First-principles data

Q: What does GGA-PBEsol give for silver indium antimonide (Ag₈In₃Sb) in R3m?
A: The heat of formation is 0.0 eV per atom.